CaRu2S4O2 [C2] by r2SCAN (remark: doubtful: it includes the strain energy of another functional's geometry) → energy relative to the composition-weighted average of CaRu2O6 and CaRu2S6 in their P-31m forms 110.4 meV atom⁻¹